DFT results

barium monoferrite (BaFe2S4) was studied in PBE, where its magnetic moment equals 0.00 μB/atom.